First-principles data

r2SCAN+U run on U₂PuO₆ in Immm finished: maximum sphere-projected spin moment = 3.74 Bohr magnetons
r²SCAN run on ScZn₂Al₂ in I4/mmm finished: mean imaginary dielectric constant ε₂ due to interband transitions at wavelengths of 800 to 2500 nm = 31